formula, space group, functional, remark, calculated band-gap energy [eV]
Cs2Hg2SnI4, I4/mmm, r2SCAN+rVV10, -, 0.0
Ba4MnSn3O12, Im-3m, DFT-HSE06, -, 2.7
GaBi (gallium bismide), Fmmm, DFT-HSE06, -, 0.0
Ag₅Br₂F₅, P1̄, DFT-HSE06, -, 0.6
InSnBi2, P4/mmm, r2SCAN+rVV10, -, 0.0
Ca₂Te₂O₇, Cm, DFT-HSE06, -, 4.4
FrNdZnSe₃, Cmcm, DFT-HSE06, 4f levels left out, 2.9
Cs₆BrF₅, C2/m, DFT-HSE06, -, 6.3
C₃₁H₄₁ClCuN₅O, P1, DFT-HSE06, -, 3.1
LiBiZnO₄, Imma, DFT-HSE06, -, 2.0
Sr₂Au₃Zn₅, Ibam, DFT-r2SCAN, -, 0.0
Na₂ScInO₄, P2/m, DFT-HSE06, -, 4.5
cryolite-type Na₃CuF₆, -, DFT-r2SCAN, -, 2.2
TlAuBr₂, C2/m, r2SCAN+rVV10, -, 2.2
Sr3YS4, Cmmm, r2SCAN+rVV10, -, 0.0
CsBeAuS2, Cmme, DFT-HSE06, -, 2.0
AgPt₂Se₃, P3̄m1, DFT-HSE06, -, 0.6
Ba₃PdAt₂, Immm, DFT-HSE06, -, 0.0
Tl₄VSe₄, I4̄2m, DFT-HSE06, -, 0.4
Rb3Au3Bi2, R-3m, DFT-HSE06, -, 1.4
Na₂SrPuO₄, P2/m, DFT-r2SCAN, -, 1.4
CeRu2SiC, Cmcm, DFT-HSE06, -, 0.0
Mg₂MoO₄(SeO₃), P2₁, DFT-HSE06, -, 5.3
MnPdPtO₆, P3̄1c, DFT-HSE06, -, 1.1